First-principles data

[r2SCAN+rVV10] antiparallel bilayer of GaSe-type InS on SnSe2 in AbC CbbC stacking, sites lettered from the bottom, anions in capitals, strained to a common lattice (remark: not checked against measurements): energy relative to AbC AccA stacking = 78.79 meV per unit cell, interlayer distance between facing atomic planes = 3.811 angstrom, potential step (top vacuum minus bottom vacuum) = 13.9 mV